Computed values

crystal  symmetry  system  functional  remark  result
HfZrO4  Pc  pair made of a strontium-on-hafnium substitution and a tantalum-on-hafnium substitution, polar orthorhombic phase, Hf and Zr in alternate (001) planes, charge -2, spin 1/2, about C1 symmetry  HSE06 hybrid DFT  -  summed spin population Σρ(Hf) 0.01 electrons; summed spin population Σρ(O) 0.23 electrons; summed spin population Σρ(Sr) 0.00 electrons; summed spin population Σρ(Ta) 0.69 electrons; summed spin population Σρ(Zr) 0.07 electrons
baddeleyite-type HfO2  -  pair made of a lanthanum-on-hafnium substitution and a niobium-on-hafnium substitution, charge -1, spin 1/2, about C1 symmetry  HSE06 hybrid DFT  -  summed spin population Σρ(Hf) 0.04 electrons; summed spin population Σρ(La) 0.00 electrons; summed spin population Σρ(Nb) 0.76 electrons; summed spin population Σρ(O) 0.20 electrons
α-quartz SiO2  -  pair made of a hafnium-on-silicon substitution and a sulfur-on-oxygen substitution, charge -1, spin 1/2, about C1 symmetry  PBEsol on HSE06 geometries  this charge is never the stable one  summed spin population Σρ(Hf) 0.37 electrons; summed spin population Σρ(O) 0.29 electrons; summed spin population Σρ(S) 0.12 electrons; summed spin population Σρ(Si) 0.22 electrons